uncharged aqueous species [Pt(C₅H₇O₂)(OH)(H₂O)], square planar, singlet, ligand bound by 2 carbonyl O; ligand, in any protonation state: acetylacetonate
functional: B3LYP-D4/C-PCM with no outer waters
remark: a structure keeps a stray imaginary mode
shortest bond length from Pt to the ligand's carbonyl O: 1.980 Å
longest bond length from Pt to the ligand's carbonyl O: 2.021 Å
d(Pt–OH): 2.005 Å
Pt–O distance to the aqua ligand: 2.087 Å